With r2SCAN, we obtain for tetragonal Mg$_3$Y (#139) a resistivity from phonons at 300 K (in the basal plane) of 27.75 μΩ cm, a resistivity from phonons at 300 K (along c) of 19.46 μΩ cm, an electron-phonon coupling constant λ of 0.307 and an electrons' mean free path at 300 K of 8.581 nm.